Computed values

r²SCAN gives the (001) face of monoclinic lanthanum chromium oxide (La₂CrO₆) [C2/c] (t_film = 16.0 Å) a conduction band minimum below the vacuum level of 3.17 eV.

DFT-LDA predicts that the (001) face of cubic sodium chromium fluoride (NaCrF₆) [Fm3̄m] (t_film = 4.1 Å) has a conduction band minimum below the vacuum level of 7.37 eV.